{"formula": "film of Ag(111) on MnTiO₃(0001)", "xc": "r²SCAN+rVV10", "shortest distance across [Å]": 2.69, "interface dipole [eV]": 0.950}
{"formula": "film of Ag(111) on Th₃N₄(0001)", "xc": "r²SCAN+rVV10", "shortest distance across [Å]": 2.49, "interface dipole [eV]": 1.12}
{"formula": "film of Au(111) on MgWO₄(010)", "xc": "r²SCAN+rVV10", "shortest distance across [Å]": 2.75, "interface dipole [eV]": 0.474}
{"formula": "film of MgSiAs₂(001) on Si(100), fit 3", "xc": "r²SCAN+rVV10", "shortest distance across [Å]": 2.39}
{"formula": "film of FeNi₃(110) on RbCaF₃(110)", "xc": "r²SCAN+rVV10", "shortest distance across [Å]": 1.95, "interface dipole [eV]": 1.08}
{"formula": "P21/c MoO2(10-1) on Fm-3m Li2S(110)", "xc": "r²SCAN+rVV10", "shortest distance across [Å]": 1.83, "interface dipole [eV]": 0.346}
{"formula": "film of TaB₂(101̄1) on GaP(110)", "xc": "r²SCAN+rVV10", "shortest distance across [Å]": 1.95, "interface dipole [eV]": 0.00981}
{"formula": "film of Al(110) on LaYO₃(001), fit 3", "xc": "r²SCAN+rVV10", "shortest distance across [Å]": 1.78, "interface dipole [eV]": 2.04}
{"formula": "film of HoMg(110) on CuAlS₂(110)", "xc": "r²SCAN+rVV10", "shortest distance across [Å]": 2.69, "interface dipole [eV]": -0.589}
{"formula": "film of Pb(111) on SrMg₂Sb₂(0001)", "xc": "r²SCAN+rVV10", "shortest distance across [Å]": 3.01, "interface dipole [eV]": 0.178}
{"formula": "film of Pd₄S(110) on CdTe(110)", "xc": "r²SCAN+rVV10", "shortest distance across [Å]": 2.54, "interface dipole [eV]": 0.313}
{"formula": "film of Rh(100) on orthorhombic CsPbBr₃(010)", "xc": "r²SCAN+rVV10", "shortest distance across [Å]": 2.56, "interface dipole [eV]": 0.130}